{"compound": "diamond cubic elemental silicon", "system": "Al–B defect pair (Al_Si–B_Si)", "method": "HSE06 hybrid DFT", "magnetic moment (q = -1) [μB]": 1, "magnetic moment (q = -2) [μB]": 0}
{"compound": "cubic C (carbon)", "space_group": "Fd-3m, cubic", "system": "P–P defect pair (P_C–P_C)", "method": "HSE06 hybrid DFT", "magnetic moment (q = +2) [μB]": 0}
{"compound": "monoclinic zirconium(IV) oxide", "space_group": "P21/c, monoclinic", "system": "Ge–Si defect pair (Ge_Zr–Si_Zr)", "method": "HSE06 hybrid DFT", "remark": "some electrons of Ge_Zr–Si_Zr(-4) may be the host's own; a level of Ge_Zr–Si_Zr may be missing", "magnetic moment (q = -4) [μB]": 0}
{"compound": "hafnon (hafnium(IV) silicate)", "system": "Al–La defect pair (Al_Si–La_Hf)", "method": "HSE06 hybrid DFT", "remark": "the host may rearrange around Al_Si–La_Hf(+1); Al_Si–La_Hf can rearrange into a lower defect", "magnetic moment (q = +1) [μB]": 1}
{"compound": "quartz (silicon(IV) oxide)", "space_group": "P3221, trigonal", "system": "Al–Al defect pair (Al_Si–Al_Si)", "method": "HSE06 hybrid DFT", "magnetic moment (q = 0) [μB]": 0}
{"compound": "α-quartz germanium(IV) oxide", "system": "P–Y defect pair (P_Ge–Y_Ge)", "method": "HSE06 hybrid DFT", "remark": "the host may rearrange around P_Ge–Y_Ge(+2)", "magnetic moment (q = +2) [μB]": 2}
{"compound": "sinoite (disilicon dinitride oxide)", "system": "C–O defect pair (C_N–O_N)", "method": "HSE06 hybrid DFT", "magnetic moment (q = +1) [μB]": 1, "magnetic moment (q = -2) [μB]": 0}